Q: What does r2SCAN with the RPA's correction give for Ti<sub>2</sub>Al<sub>5</sub>Si (space group P-4m2)?
A: The mean energy of a set of vacancies with the RPA's correction is 1.56 eV.